[DFT (r2SCAN)] Sc2Ni2Bi [P4/mbm]: average net Bader charge per Sc atom = 1.50 e, average net Bader charge per Ni atom = -1.14 e, average net Bader charge per Bi atom = -0.72 e
[r²SCAN+rVV10] CrSbTe4 [C2/m]: average net Bader charge per Cr atom = 0.97 e, average net Bader charge per Sb atom = 0.55 e, average net Bader charge per Te atom = -0.38 e
[DFT (r2SCAN)] ScRhO3 [P21/c]: average net Bader charge per Sc atom = 2.10 e, average net Bader charge per Rh atom = 1.32 e, average net Bader charge per O atom = -1.14 e
[r²SCAN+rVV10] Sr14Sn3P12 [R3]: average net Bader charge per Sr atom = 1.41 e, average net Bader charge per Sn atom = 0.47 e, average net Bader charge per P atom = -1.76 e
[DFT (r2SCAN)] Sc2ON [C2/c]: average net Bader charge per Sc atom = 1.76 e, average net Bader charge per O atom = -1.53 e, average net Bader charge per N atom = -1.99 e
[DFT (r2SCAN)] lithium cadmium borate (LiCdBO3) [P-1]: average net Bader charge per Li atom = 0.90 e, average net Bader charge per Cd atom = 1.32 e, average net Bader charge per B atom = 2.41 e, average net Bader charge per O atom = -1.54 e
[r²SCAN+rVV10] Rb2PrCl5 [Pnma]: average net Bader charge per Rb atom = 0.86 e, average net Bader charge per Pr atom = 2.17 e, average net Bader charge per Cl atom = -0.78 e
[DFT (r2SCAN)] Pd4Zn3In [R-3m]: average net Bader charge per Pd atom = -0.52 e, average net Bader charge per Zn atom = 0.47 e, average net Bader charge per In atom = 0.68 e
[DFT (r2SCAN)] TaPt3 [P6_3/mmc]: average net Bader charge per Ta atom = 1.84 e, average net Bader charge per Pt atom = -0.61 e
[r²SCAN+rVV10] Sr3SeS2 [Immm]: average net Bader charge per Sr atom = 1.52 e, average net Bader charge per Se atom = -1.49 e, average net Bader charge per S atom = -1.53 e
[DFT (r2SCAN)] Ba6In5N [R-3c]: average net Bader charge per Ba atom = 1.16 e, average net Bader charge per In atom = -1.02 e, average net Bader charge per N atom = -1.87 e
[DFT (r2SCAN)] ZnHf(SO4)3 [R3c]: average net Bader charge per Zn atom = 1.56 e, average net Bader charge per Hf atom = 2.86 e, average net Bader charge per S atom = 4.15 e, average net Bader charge per O atom = -1.41 e